Calculated properties

SiH3 adsorbed on Ru(0001) with an O precoverage of 7.9 nm⁻², periodic surface cell of 1.02 square nanometres
functional: rev-vdW-DF2
remark: this method missed its lab check on clean surfaces
reaction energy of formation from gaseous SiH4 and gaseous H2: -1.70 eV
ΔΔE_ads vs. clean surface (positive = weaker binding): 0.90 eV